## Ag5 Al1 Mg4 (space group P4/mmm, no. 123)
r2SCAN meta-GGA results
bandwidth of hyperbolic dispersion: 0.00 eV
average interband dielectric loss factor ε″ over the 800–2500 nm band: 15

## ordered Hf3In0.5Al0.5 (space group P4/mmm, no. 123)
r2SCAN meta-GGA results
bandwidth of hyperbolic dispersion: 0.00 eV
average interband dielectric loss factor ε″ over the 800–2500 nm band: 49

## Ni2 Sc1 Zn4 (space group I4/mmm, no. 139)
r2SCAN meta-GGA results
bandwidth of hyperbolic dispersion: 0.00 eV
average interband dielectric loss factor ε″ over the 800–2500 nm band: 35

## Ga1 La8 Zn2 (space group C2/m, no. 12)
r2SCAN meta-GGA results
bandwidth of hyperbolic dispersion: 0.00 eV
average interband dielectric loss factor ε″ over the 800–2500 nm band: 54

## Cu1 La1 Ni1 Y1 (space group Amm2, no. 38)
r2SCAN meta-GGA results
bandwidth of hyperbolic dispersion: 0.00 eV
average interband dielectric loss factor ε″ over the 800–2500 nm band: 40

## Au1 Ge5 Se4 (space group I4/mmm, no. 139)
r2SCAN meta-GGA results
bandwidth of hyperbolic dispersion: 0.00 eV
average interband dielectric loss factor ε″ over the 800–2500 nm band: 42

## Fe1 Mo1 V4 (space group P4/mmm, no. 123)
r2SCAN meta-GGA results
bandwidth of hyperbolic dispersion: 0.00 eV
average interband dielectric loss factor ε″ over the 800–2500 nm band: 59

## As1 Au1 C2 Nb4 (space group P-6m2, no. 187)
r2SCAN meta-GGA results
bandwidth of hyperbolic dispersion: 0.00 eV
average interband dielectric loss factor ε″ over the 800–2500 nm band: 47

## Ca3Al5 (space group P63/mmc)
r2SCAN meta-GGA results
bandwidth of hyperbolic dispersion: 0.00 eV
average interband dielectric loss factor ε″ over the 800–2500 nm band: 38

## Au1 Mg2 Pt1 (space group P4/mmm, no. 123)
r2SCAN meta-GGA results
bandwidth of hyperbolic dispersion: 0.00 eV
average interband dielectric loss factor ε″ over the 800–2500 nm band: 40

## BaY4In5 (space group P4/mmm)
r2SCAN meta-GGA results
bandwidth of hyperbolic dispersion: 0.00 eV
average interband dielectric loss factor ε″ over the 800–2500 nm band: 31

## Pd2 Sb1 Sn1 (space group Pmma, no. 51)
r2SCAN meta-GGA results
bandwidth of hyperbolic dispersion: 0.00 eV
average interband dielectric loss factor ε″ over the 800–2500 nm band: 38

## Cu1 Hf2 N1 (space group Cmcm, no. 63)
r2SCAN meta-GGA results
bandwidth of hyperbolic dispersion: 0.00 eV
average interband dielectric loss factor ε″ over the 800–2500 nm band: 29

## Ga1 Mg12 Zn6 (space group R-3, no. 148)
r2SCAN meta-GGA results
bandwidth of hyperbolic dispersion: 0.00 eV
average interband dielectric loss factor ε″ over the 800–2500 nm band: 87

## Ca2 Cu6 Ge5 (space group I4/mmm, no. 139)
r2SCAN meta-GGA results
bandwidth of hyperbolic dispersion: 0.00 eV
average interband dielectric loss factor ε″ over the 800–2500 nm band: 32

## Ga8 Sc2 Zn1 (space group P4/mmm, no. 123)
r2SCAN meta-GGA results
bandwidth of hyperbolic dispersion: 0.00 eV
average interband dielectric loss factor ε″ over the 800–2500 nm band: 61

## Au1 Sc1 Y1 (space group P-62m, no. 189)
r2SCAN meta-GGA results
bandwidth of hyperbolic dispersion: 0.00 eV
average interband dielectric loss factor ε″ over the 800–2500 nm band: 35

## Rh2 Sc2 Zn15 (space group R-3m, no. 166)
r2SCAN meta-GGA results
bandwidth of hyperbolic dispersion: 0.00 eV
average interband dielectric loss factor ε″ over the 800–2500 nm band: 67

## Cu1 In1 Y4 (space group P2_1/m, no. 11)
r2SCAN meta-GGA results
bandwidth of hyperbolic dispersion: 0.00 eV
average interband dielectric loss factor ε″ over the 800–2500 nm band: 35

## Ag5 Mg1 (space group Cmmm, no. 65)
r2SCAN meta-GGA results
bandwidth of hyperbolic dispersion: 0.00 eV
average interband dielectric loss factor ε″ over the 800–2500 nm band: 12

## Hf6PdCu (space group I4/mmm)
r2SCAN meta-GGA results
bandwidth of hyperbolic dispersion: 0.00 eV
average interband dielectric loss factor ε″ over the 800–2500 nm band: 46

## Ni4 Sc7 Y3 (space group C2/m, no. 12)
r2SCAN meta-GGA results
bandwidth of hyperbolic dispersion: 0.00 eV
average interband dielectric loss factor ε″ over the 800–2500 nm band: 35

## Al2 Au4 Y3 (space group C2/m, no. 12)
r2SCAN meta-GGA results
bandwidth of hyperbolic dispersion: 0.00 eV
average interband dielectric loss factor ε″ over the 800–2500 nm band: 37

## C1 Ca1 Mn1 (space group P4/nmm, no. 129)
r²SCAN+rVV10 results
bandwidth of hyperbolic dispersion: 0.00 eV
average interband dielectric loss factor ε″ over the 800–2500 nm band: 28

## Au3 Si2 Y1 (space group C2/m, no. 12)
r2SCAN meta-GGA results
bandwidth of hyperbolic dispersion: 0.00 eV
average interband dielectric loss factor ε″ over the 800–2500 nm band: 36

## Au1 In2 Pd2 (space group P4/mbm, no. 127)
r2SCAN meta-GGA results
bandwidth of hyperbolic dispersion: 0.00 eV
average interband dielectric loss factor ε″ over the 800–2500 nm band: 26

## Ca2 Mg3 Sr2 (space group Cmmm, no. 65)
r2SCAN meta-GGA results
bandwidth of hyperbolic dispersion: 0.00 eV
average interband dielectric loss factor ε″ over the 800–2500 nm band: 21

## Ni1 Ta1 V1 (space group Imma, no. 74)
r2SCAN meta-GGA results
bandwidth of hyperbolic dispersion: 0.00 eV
average interband dielectric loss factor ε″ over the 800–2500 nm band: 55

## Al4 Ca2 Pd1 Pt3 (space group P-4m2, no. 115)
r2SCAN meta-GGA results
bandwidth of hyperbolic dispersion: 0.00 eV
average interband dielectric loss factor ε″ over the 800–2500 nm band: 50

## Cu7Zn2Al2 (space group Imm2)
r2SCAN meta-GGA results
bandwidth of hyperbolic dispersion: 0.00 eV
average interband dielectric loss factor ε″ over the 800–2500 nm band: 35

## Ca2 Pt1 Rh3 Sb4 (space group P-4m2, no. 115)
r2SCAN meta-GGA results
bandwidth of hyperbolic dispersion: 0.00 eV
average interband dielectric loss factor ε″ over the 800–2500 nm band: 33

## LaPt3Au2 (space group P6/mmm)
r2SCAN meta-GGA results
bandwidth of hyperbolic dispersion: 0.00 eV
average interband dielectric loss factor ε″ over the 800–2500 nm band: 36